Q: What does r²SCAN give for cubic H₇LaMgNi₄ (F4̄3m) (remark: the magnetic order is undecided)?
A: The total magnetic moment per atom is 0.00 μ_B/atom.

Q: What does r²SCAN give for monoclinic Cl₄O₂₅W₉ (Pc)?
A: The total magnetic moment per atom is 0.00 μ_B/atom.